DFT results

Formula & Symmetry & Method & Remark & Result \\
\hline
ordered CuIn$_{0.5}$Ga$_{0.5}$Se$_2$ & I$\bar{4}$ & PBE0 & - & average volume per atom 23.4 Å³ per atom \\
InCuZr & P6$_3$mc & HSE06 & without LO-TO splitting & maximum zone-center phonon frequency (no LO-TO splitting) 214 1/cm \\
Cu4SnBi & F-43m & HISS & - & calculated VBM–CBM gap 0.00 eV \\
Co$_3$SiAl$_2$ & P4/mmm & r²SCAN+SOC & - & total magnetic moment per atom 0.24 Bohr magnetons per atom \\
YLaPS & R3m & r²SCAN & - & average volume per atom 24.3 Å³ per atom \\
Sc5Co4Cu & P4/mmm & HSE06 & - & enthalpy of formation -0.21 eV per atom \\
Al$_3$CuNiIr & P4mm & GGA-PBEsol & - & bulk resistivity at room temperature 10.6 μΩ·cm \\
ordered Mg$_{1.5}$Zn$_{0.5}$SiS$_4$ & R$\bar{3}$m & AM05 & doubtful: it includes the strain energy of another functional's geometry & formation energy referenced to the Fd$\bar{3}$m phases of Mg$_2$SiS$_4$ and Zn$_2$SiS$_4$ 3.570 meV/atom \\